First-principles data

## Be2FeN2 in P-3m1, no. 164
DFT-r2SCAN results
formation enthalpy: -0.69 eV atom⁻¹